Calculated properties

AgGaSe₄Si (space group I4̄) was studied in PBEsol, where its direction-averaged hole mass mh (harmonic mean) equals 0.963 mₑ, its Voigt–Reuss–Hill shear modulus equals 21.14 GPa, its E_VRH equals 53.47 GPa, its C11 equals 54.89 GPa and its C12 equals 23.12 GPa.
the cesium potassium palladium germanide CsKPdGe₂ (space group P6̄m2) was studied in LDA (remark: doubtful), where its direction-averaged hole mass mh (harmonic mean) equals 0.616 mₑ.
Within PBEsol+U, the nickel tin oxide Ni₂SnO₄ (space group Fd3̄m) (remark: not the ground state) is found to have a direction-averaged hole mass mh (harmonic mean) of 1.651 mₑ and a highest spin magnetic moment among all atomic sites of 1.786 μ_B.
Al₂STe₂ (space group Imm2) was studied in MGGAC (remark: doubtful), where its direction-averaged hole mass mh (harmonic mean) equals 0.748 mₑ.
Within TASK, the indium aluminum oxide InAlO₃ (space group R3̄) is found to have a direction-averaged hole mass mh (harmonic mean) of 2.079 mₑ.
Within rev-vdW-DF2, AsGaGeS (space group P3m1) is found to have a direction-averaged hole mass mh (harmonic mean) of 0.281 mₑ, a Voigt–Reuss–Hill shear modulus of 20.83 GPa, an E_VRH of 51.37 GPa, a C11 of 108.8 GPa and a C12 of 23.82 GPa.
ordered RhBiSe₀.₇₅S₀.₂₅ (space group R3) was studied in AM05 (remark: doubtful: the gap is so narrow that the bands may be inverted), where its direction-averaged hole mass mh (harmonic mean) equals 0.323 mₑ.
the lithium strontium antimonide LiSrSb (space group P4/nmm) was studied in r²SCAN, where its direction-averaged hole mass mh (harmonic mean) equals 0.306 mₑ.
ordered W₀.₅Mo₀.₅S₁.₇₅Se₀.₂₅ (space group P3m1) was studied in rVV10, where its direction-averaged hole mass mh (harmonic mean) equals 0.990 mₑ, its Voigt–Reuss–Hill shear modulus equals 36.70 GPa, its E_VRH equals 90.84 GPa, its C11 equals 210.1 GPa and its C12 equals 51.97 GPa.
Ba₂MgO₆Se (space group Fm3̄m) was studied in v2-sregTM (remark: doubtful), where its direction-averaged hole mass mh (harmonic mean) equals 1.379 mₑ.
Cl₃I₃In₂Pb (space group P1) was studied in PBEsol (remark: doubtful), where its direction-averaged hole mass mh (harmonic mean) equals 1.524 mₑ.
Within r²SCAN, Mg₃PbSeTe₃ (space group Pmm2) is found to have a direction-averaged hole mass mh (harmonic mean) of 0.742 mₑ.
Within r²SCAN, BrCl₅CsSiTl (space group Imm2) (remark: doubtful) is found to have a direction-averaged hole mass mh (harmonic mean) of 1.458 mₑ.
Sr2Al2Si2P5N (space group P1) was studied in PBEsol (remark: doubtful), where its direction-averaged hole mass mh (harmonic mean) equals 0.611 mₑ.
the barium cadmium oxide Ba₃CdO₄ (space group Cmmm) was studied in PBEsol+D3 (remark: doubtful), where its direction-averaged hole mass mh (harmonic mean) equals 0.884 mₑ.
BGa₃InNP₄ (space group Cm) was studied in r²SCAN, where its direction-averaged hole mass mh (harmonic mean) equals 0.251 mₑ and its enthalpy of mixing ΔH_mix from the Cm end members Ga₄BNP₄ and In₄BNP₄ equals 16.18 meV/atom.
the lead zinc sulfide Pb₃Zn₂S₅ (space group R3̄m) was studied in r²SCAN, where its direction-averaged hole mass mh (harmonic mean) equals 0.277 mₑ.
Within PBEsol+D3, Li2InAlSe4 (space group I-4) is found to have a direction-averaged hole mass mh (harmonic mean) of 0.584 mₑ.
Within HSE06, the tin lead silicide Sn₂PbSi₅ (space group Cm) is found to have a direction-averaged hole mass mh (harmonic mean) of 0.111 mₑ and an enthalpy of mixing ΔH_mix from the Cm end members Sn₃Si₅ and Pb₃Si₅ of 3.316 meV/atom.
Within HSE06, the rubidium indium oxide RbInO₂ (space group R3m) (remark: doubtful) is found to have a direction-averaged hole mass mh (harmonic mean) of 1.747 mₑ.
Within r²SCAN+SOC, the scandium indium nitride Sc₄In₃N₇ (space group R3m) is found to have a direction-averaged hole mass mh (harmonic mean) of 0.431 mₑ.
Al₅Sb₃Te₃ (space group Pmm2) was studied in PBEsol, where its direction-averaged hole mass mh (harmonic mean) equals 0.580 mₑ, its Voigt–Reuss–Hill shear modulus equals 20.07 GPa, its E_VRH equals 50.93 GPa, its νH equals 0.269 and its aggregate compressional wave velocity VP equals 3.804 km/s.
Within r²SCAN+D3(BJ), YLu2F3Br6 (space group C2/m) is found to have a direction-averaged hole mass mh (harmonic mean) of 1.752 mₑ, a highest Γ-point phonon frequency of the simulation cell of 521.9 cm⁻¹ and an enthalpy of mixing ΔH_mix from the Immm end members YFBr₂ and LuFBr₂ of 0.094 meV/atom.
Within TASK, ordered Ba₀.₅Sr₀.₅Te (space group R3m) is found to have a direction-averaged hole mass mh (harmonic mean) of 0.490 mₑ.